Calculated properties

Calculations on monoclinic Pd3PtSi8 (C2/m, No. 12) with r2SCAN meta-GGA yield a mean separation ⟨d⟩ between platinum and its 8 closest neighbors of 2.550 angstrom and a mean separation ⟨d⟩ between palladium and its 8 closest neighbors of 2.548 angstrom.

With GGA-PBEsol, we obtain for monoclinic PdPt2Ge4 (P2/m, No. 10) a mean separation ⟨d⟩ between platinum and its 8 closest neighbors of 2.617 angstrom and a mean separation ⟨d⟩ between palladium and its 8 closest neighbors of 2.603 angstrom.

With r2SCAN meta-GGA, we obtain for orthorhombic VNiPtSi3 (I2_12_12_1, No. 24) a mean separation ⟨d⟩ between platinum and its 8 closest neighbors of 2.489 angstrom.

With r2SCAN meta-GGA, we obtain for orthorhombic Ag6CuPt7 (Amm2, No. 38) a mean separation ⟨d⟩ between platinum and its 8 closest neighbors of 2.758 angstrom.

Calculations on orthorhombic IrPt3B8 (Fmm2, No. 42) with r2SCAN meta-GGA yield a mean separation ⟨d⟩ between platinum and its 8 closest neighbors of 2.241 angstrom.

Calculations on monoclinic Zr4Pd3PtSnGeSi2 (Cm, No. 8) with HSE06 hybrid DFT yield a mean separation ⟨d⟩ between platinum and its 8 closest neighbors of 2.668 angstrom and a mean separation ⟨d⟩ between palladium and its 8 closest neighbors of 2.663 angstrom.